Computed values

| Compound | Space group | Case | Method | Result |
|---|---|---|---|---|
| WMoS2Se2 | P3m1 | Bi dopant on a S site (Bi_S) (next to 3 W), doped at 1 in 8, biaxially strained by +1.5% in the (0001) plane | PBE+D3(BJ) | a 3.261 Å; c 12.68 Å; average bond length at the dopant site (3 nearest neighbors) 2.863 Å; per-atom volume change ΔV/V0 2.542 % |
| ordered In0.5Ga0.5Se | P63mc | - | PBE+D3(BJ) | a 3.892 Å; c 16.41 Å; mass density 5.283 g/cm3; ⟨dNN⟩ 2.570 Å; mean layer spacing 8.207 Å |